Calculated properties

crystal; case; functional; remark; result
TiO2 in the anatase structure with 1 interstitial Sc accompanying 3 Sc-for-Ti substitution per 16 formula units; most stable configuration found, fully relaxed cell, P1 symmetry; r²SCAN+rVV10; not checked against measurements; "mean Ti–X distance (X = bonded atom) 1.943 Å; shortest bond distance involving titanium 1.829 Å; ECoN(Ti) 5.6; largest deviation of Ti from its ideal lattice site 0.20 Å; mean Sc–X distance (X = bonded atom) 2.062 Å; shortest bond distance involving scandium 1.988 Å"
rutile TiO2–ZrO2 with (001) superlattice ordering; 5 and 1 cation planes in turn, stress-free, space group Cmcm; r²SCAN+rVV10; "not checked against measurements; the rutile cell can't hold a distortion that may lower it"; "mean Ti–X distance (X = bonded atom) 1.954 Å; shortest bond distance involving titanium 1.890 Å; ECoN(Ti) 5.8; largest deviation of Ti from its ideal lattice site 0.15 Å; mean Zr–X distance (X = bonded atom) 2.078 Å; shortest bond distance involving zirconium 2.073 Å"
(Y + F)-doped rutile TiO2 (8-f.u. cell, 2 Ti replaced with Y, 2 O replaced with F); most stable configuration found, fully relaxed cell, P1 symmetry; r²SCAN+rVV10; "not checked against measurements; the rutile cell is partly reconstructed"; "mean Ti–X distance (X = bonded atom) 1.918 Å; shortest bond distance involving titanium 1.752 Å; ECoN(Ti) 5.1; largest deviation of Ti from its ideal lattice site 0.51 Å; mean Y–X distance (X = bonded atom) 2.244 Å; shortest bond distance involving yttrium 2.150 Å"
TiO2 (anatase, 12 f.u.) with 1 of the Ti sites occupied by Ba and 1 of the O sites vacant; most stable configuration found, fully relaxed cell, P1 symmetry; r²SCAN+rVV10; "not checked against measurements; the anatase cell is partly reconstructed"; "mean Ti–X distance (X = bonded atom) 1.922 Å; ECoN(Ti) 5.3; mean Ba–X distance (X = bonded atom) 2.659 Å; ECoN(Ba) 5.8"
anatase TiO2 with 1 Hf for Ti in 8 formula units; (101) film at 0% biaxial strain, space group P-42m; r²SCAN+rVV10; not checked against measurements; "mean Ti–X distance (X = bonded atom) 1.949 Å; shortest bond distance involving titanium 1.900 Å; ECoN(Ti) 5.9; largest deviation of Ti from its ideal lattice site 0.07 Å; mean Hf–X distance (X = bonded atom) 2.047 Å; shortest bond distance involving hafnium 2.026 Å"
anatase TiO2 with 2 Al for Ti and 1 O vacancy in 24 formula units; lowest arrangement found, stress-free, space group P2/m; r²SCAN+rVV10; not checked against measurements; "mean Ti–X distance (X = bonded atom) 1.938 Å; shortest bond distance involving titanium 1.781 Å; ECoN(Ti) 5.8; largest deviation of Ti from its ideal lattice site 0.30 Å; mean Al–X distance (X = bonded atom) 1.840 Å; shortest bond distance involving aluminum 1.775 Å"
anatase TiO2 with 1 Sr for Ti and 2 F for O in 8 formula units; lowest arrangement found, stress-free, space group P-42m; r²SCAN+rVV10; not checked against measurements; "mean Ti–X distance (X = bonded atom) 1.922 Å; shortest bond distance involving titanium 1.821 Å; ECoN(Ti) 5.6; largest deviation of Ti from its ideal lattice site 0.28 Å; mean Sr–X distance (X = bonded atom) 2.483 Å; shortest bond distance involving strontium 2.476 Å"
180° (100) domain wall of tetragonal BaTiO3; with a and b clamped to SrTiO3; r²SCAN+rVV10; -; "average length of the bonds formed by Ti within a ferroelectric domain 2.001 Å; average length of the bonds formed by Ba within a ferroelectric domain 2.825 Å; mean bond length of Ti at the wall 2.001 Å; mean bond length of Ba at the wall 2.824 Å; mean bond length of Ba at the moving wall's transition state 2.823 Å; mean bond length of Ti at the moving wall's transition state 1.993 Å"